Calculated properties

We ran B2GP-PLYP-D3(BJ)//ωB97X-D3(BJ) on the gas-phase dissociative ionization e⁻ + ZrF4(thf) → ZrF3(thf)⁺ + F + 2 e⁻ (thf: tetrahydrofuran) (remark: not checked against measurements) and found that its thermodynamic threshold energy at 0 K is 12.22 eV.